DFT results

r²SCAN gives Mo replacing W at the (114)[11̄0] STGB in C11b WSi₂ (substitutional at the most open W site, one solute per 0.82 nm²) (remark: not checked against measurements) an E_seg vs. substitutional solute in bulk WSi₂ (E_seg < 0: segregation favored) of -0.05 eV.